Computed values

Within DFT-r2SCAN, Sc4Ir3Al [No. 123] is found to have a total spin moment (SOC included) of 0.18 μB per formula unit.